| Crystal | System | Method | Remark | Initial-state O 1s binding energy relative to the average for oxygen in the defect-free film [eV] | O 1s binding energy shift in the initial-state approximation, relative to the same atom without the defect [eV] |
|---|---|---|---|---|---|
| a-InGaZnO4 (low density, 5.24 g/cc) | O atom (bonded to 1 In, 1 Ga and 2 Zn; 3.27 Å from the defect) at interstitial H (charge -1; as a hydroxyl; nearest metals Ga at 2.5 Å, In at 2.6 Å, In at 2.8 Å, In at 2.8 Å and In at 3.1 Å) | DFT-r2SCAN | not checked against measurements; a learned potential made the glass; metals trap two of the electrons, and in HSE06 such forms are almost never as stable as charge +1; without the cell's charged background, about 0.2 eV higher per unit of positive charge; with the core hole its sign may differ | 0.18 | -0.19 |